| crystal | space group | case | functional | remark | electron work function [eV] |
|---|---|---|---|---|---|
| CeNi2P2 | I4/mmm | (100) surface, 3.9 Å thick film | PBEsol | - | 3.68 |
| ThCr2Si2-type As2Rh2Sr | - | (100) surface, 4.0 Å thick film | HSE06 | - | 4.59 |
| TiZn | P4/mmm | (101) surface, 13.5 Å thick film | PBEsol | - | 4.41 |
| AgCu2GaS4 | Pmn21 | (110) surface, 9.7 Å thick film | r2SCAN | - | 5.93 |
| AuLiP2 | C2/m | (010) surface, 8.0 Å thick film | LDA | - | 4.87 |
| CrIr2Zn | P4/mmm | (110) surface, 5.8 Å film | MS-B86bl | doubtful | 4.90 |
| CaGa4Ni | Pmma | (001) surface, 13.6 Å thick film | HSE06 | doubtful | 3.24 |
| Al3CuY2 | P3m1 | (11-20) surface, 6.6 Å thick film | BEEF-vdW | - | 4.05 |
| AgIr3Sc4 | R-3m | (11-20) surface, 4.6 Å thick film | r2SCAN | - | 3.67 |
| Al3Pd4Ti | R-3m | (11-20) surface, 4.3 Å thick film | r2SCAN | - | 4.67 |
| MgTaRuIr | F-43m | (110) surface, 15.4 Å film | PBEsol | - | 4.51 |
| La5RuTe4 | - | (001) surface slab, thickness: approx. 10 Å, indexing: ordered cell, substitution: Ti for outermost Ru | PBEsol | - | 3.22 |
| BNbV | I4/mmm | (100) surface, 4.9 Å thick film | r2SCAN | - | 4.02 |
| CaTl3 | Pm-3m | (111) surface, 11.0 Å thick film | PBEsol | - | 3.64 |
| FeGeMn | Pmmn | (010) surface, 9.4 Å thick film | LDA | - | 4.81 |
| CuAl2-type NiTa2 | - | (100) surface, 6.2 Å thick film | r2SCAN | - | 3.54 |
| Ag5La4Sr | P4/mmm | (110) surface, 8.0 Å thick film | HSE06 | doubtful: the cells may differ in a second way, such as a distortion that only some of them made, so their differences needn't come from the stated change | 2.85 |
| Ti2PBi | P63/mmc | (11-20) surface, 9.1 Å film | r²SCAN+SOC | - | 4.19 |
| Co3Si | I4/mcm | (101) surface, 8.0 Å thick film | r2SCAN | doubtful | 4.85 |
| In2Ni2Sr | - | (001) surface slab, thickness: approx. 10 Å, indexing: ordered cell, substitution: Al for outermost In | HISS+SOC | - | 3.99 |
| BaGe2Ru2 | Fddd | (100) surface, 7.9 Å thick film | HSE06 | - | 3.76 |
| BiSiTe3 | - | Sn replacing Bi in a sheet, 16.7% Sn-doped | r2SCAN | - | 4.99 |
| Hf2S5TaTe | Cm | two-dimensional (2D) nanosheet, 2L | HSE06+D3(BJ) | doubtful | 4.82 |
| MoTaW2 | Fm-3m | (110) surface, 9.0 Å thick film | r²SCAN+SOC | - | 4.72 |